Computed values

Crystal; Symmetry; System; Functional; Remark; Ionisation energy [eV]
r-BN; R3m; sheet, 5 layers; LDA; doubtful; 5.63
MgO; -; (110) film, about 10 Å thick; GGA-PBE; -; 4.62